Formula & Case & Functional & Remark & q$_B$(reacting O, TS) from Bader charge analysis [e] & q$_B$(reacting Si, TS) from Bader charge analysis [e] & q$_B$(reacting Hf, TS) from Bader charge analysis [e] & q$_B$(reacting Cl, TS) from Bader charge analysis [e] \\
\hline
amorphous SiO2 with 4.1 OH per nm² & reaction O-[C4H12NSi]* + HfCl4 → O-HfCl3* + [C4H12NSi]Cl at a full inhibitor layer of bis(dimethylamino)dimethylsilane (bound by SiMe2(NMe2)2 + H* → SiC4H12N* + C2H7N; 2.1 per nm²), less one molecule per cell,, 1.45 nm² cell & r2SCAN+rVV10 & one patch of a glass that a learned potential made; the reference layer relaxed to a lower form; the slab has a lower form & -1.53 & 2.86 & 2.52 & -0.68 \\